Computed values

At the HSEsol level, La4Ni3PtO10 [P-1] (-2% biaxial strain in the (001) plane) shows a net spin moment of 0.22 μB per atom. According to HSE06, CuCoRhF6 [P312] (spins up-up-down) has a net spin moment of 0.11 μB per atom. According to HSE06, Co5AgCu [I4mm] has a net spin moment of 1.36 μB per atom. According to LDA+U, YCuF6 [R-3m] has a net spin moment of 0.25 μB per atom.